We ran r2SCAN on RuRh2Ga4 (space group I4/mmm) and found that its theoretical band gap is 0.00 eV.

We ran r2SCAN on Sc3Ni6In2 (space group Im-3m) and found that its absorption of a small sphere in water (400 to 700 nm) is 19 μm²/μm³ and its absorption of a small sphere in water (700 to 1350 nm) is 3.5 μm²/μm³.

When Tl2AgBrCl3 (space group Amm2) is calculated with r²SCAN+rVV10, the volume is 31.0 Å³ per atom.

We ran r2SCAN on silicon dioxide (space group Cmcm) and found that its energy above hull is 22 meV/atom, its cohesive energy is 6.45 eV/atom and its density is 1.88 g/cm³. Experimentally, SiO2 (phase not stated) has a cohesive energy of 433 kcal/mol. Experimentally, SiO2 (α tridymite, C2/c) has a density of 2.27 g/cm³.

When Mg3Au4Ga2 (space group C2/m) is calculated with r2SCAN, the interband ε2 (0.5 eV) is 104, the interband ε2 (0.75 eV) is 55, the interband ε2 (1 eV) is 38, the interband ε2 (1.25 eV) is 28, the interband ε2 (1.5 eV) is 19 and the interband ε2 (2 eV) is 12.

When MgAu8Zn2 (space group C2/m) is calculated with r2SCAN, the colour CIELAB (L*) is 87, the colour CIELAB (a*) is 2, the colour CIELAB (b*) is 10 and the colour CIELAB (C*) is 10.

When Ag2VF8 (space group C2/m) is calculated with r²SCAN+rVV10, the plasma frequency is 1.61 eV, the rms Fermi velocity is 3.38 ×10⁵ m/s, the resistivity times mean free path is 63.9 ×10⁻¹⁶ Ω m², the lowest plasma frequency is 0.06 eV, the highest plasma frequency is 2.78 eV and the resistivity times mean free path along best axis is 21.5 ×10⁻¹⁶ Ω m².

When Y6PSe3S2 (space group C2/m) is calculated with r2SCAN, the interband ε2 (3 eV) is 2.2 and the interband ε2 (5 eV) is 6.8.

When BaSr3P2Br2 (space group Cm) is calculated with r²SCAN+rVV10 shifted to the HSE06 gap, the refractive index at long wavelengths is 2.27, the electronic permittivity is 5.16, the refractive index at 589 nm is 2.58, the birefringence at long wavelengths is 0.020, the birefringence at 589 nm is 0.124 and the onset of direct absorption at 1 per μm is 2.22 eV.

We ran r2SCAN on TmIr2 (space group Fd-3m) and found that its states at Fermi level with spin-orbit coupling is 0.65 per eV per atom.

We ran r2SCAN on TlIn2GaF6 (space group R-3) and found that its mean Bader charge (Tl) is 0.78 e, its mean Bader charge (In) is 0.95 e, its mean Bader charge (Ga) is 2.17 e and its mean Bader charge (F) is -0.81 e.

When Rb2PtSe2 (space group Immm) is calculated with r²SCAN+rVV10, the bulk over shear modulus is 1.99, the longitudinal sound speed is 3.10 km/s, the transverse sound speed is 1.70 km/s, the mean sound speed is 1.89 km/s, the Debye temperature is 184 K and the minimum lattice thermal conductivity is 0.39 W/(m K).